{"formula": "4H-SiC", "sg": "No. 186", "case": "vanadium atom occupying a silicon lattice site neighboring antisite carbon on the silicon sublattice, 4H polytype, charge +1, Cs symmetry, local vibrational mode: the 4th highest of 6 found about its light atoms, mostly of atoms other than the defect's C, in a phonon gap", "xc": "r2SCAN", "remark": "its lab check passed, but had no case like this; the defect has a further local mode, which wasn't calculated", "harmonic isotopic shift Δν relative to ¹²C on ¹³C labeling of a single site 1.67 Å from the C of the defect [cm^-1]": -9.7}
{"formula": "diamond-cubic Ge", "sg": "No. 227", "case": "carbon–aluminum defect pair (C(Ge)–Al(Ge)), at the measured lattice, charge -1, C3v symmetry, local vibrational mode: the 2nd highest of 4, 2-fold degenerate", "xc": "r2SCAN", "harmonic isotope shift ν(¹³C) − ν(¹²C) for substitution of the defect C atom [cm^-1]": -18.6}